First-principles data

low-density amorphous InGaZnO4 (5.53 g/cm³), O atom (bonded to 1 In, 1 Ga and 2 Zn; 2.59 Å from the defect) at an O vacancy holding two H (charge 0; as two H on metals; the missing O was bonded to 2 In and 1 Zn; nearest metals In at 2.0 Å, Zn at 2.1 Å, In at 2.1 Å, Zn at 3.6 Å and Zn at 3.6 Å)
functional: HSE06 on r2SCAN geometries
remark: such values missed their lab check; a learned potential made the glass; the sign means little, as η is near 1
quadrupole coupling C_Q of ¹⁷O: -2.78 MHz